- OH⁻-mediated Si–N bond breaking in the Si(NH<sub>2</sub>)<sub>3</sub>-NHSi(NH<sub>2</sub>)<sub>3</sub> cluster model of silicon nitride in water, microsolvated by 3 extra waters, 1 mol/L etchant, associative route: r²SCAN-D4/SMD//B3LYP-D4 (remark: this method missed its lab check; the change with temperature is unreliable; ωB97M-V's Si-N barriers are far below those from measured etch rates) common logarithm of the transition-state theory (TST) rate per bond per second in 1 molar etchant at 80 °C 1.1
- reaction HfI⁺(g) → Hf⁺(g) + I(g): ωB97M-V//ωB97X-D3(BJ) (remark: not checked against measurements; includes a large, rough spin-orbit shift; spin-contaminated; an atom's spin-orbit lowering may be too small) dissociation energy (T = 0 K) 2.95 eV
- bare MgO(100), etch step SOCl2(g) → Cl (on 1 Mg) + SOCl (on 2 Mg and 1 O) (SOCl2 breaking its S-Cl bond), 1.41 nm² cell: rev-vdW-DF2//r²SCAN+rVV10 (remark: not checked against measurements; a lower path may exist) activation energy from the adsorbed state 0.70 eV, E<sub>TS</sub> (relative to separated reactants) 0.03 eV, reverse barrier 1.19 eV, overall activation barrier ΔE‡ (largest uphill difference between any state and a subsequent one) 0.70 eV
- polar orthorhombic (Pca21) ZrO2 with Cd on 3.12% of the cation sites and compensating vacancies on 1.56% of the O sites, stress-free, one quasi-random Zr31CdO63 cell, uniform polarization reversal with oxygen crossing the cation planes, through Pbcm: PBEsol (remark: the same calculation in r2SCAN+rVV10 missed its lab check; real films switch at far lower fields) theoretical intrinsic coercivity from the steepest slope of the polarization-reversal path, forward 14.9 MV/cm, homogeneous-switching coercive field from the path's steepest slope, backward 14.9 MV/cm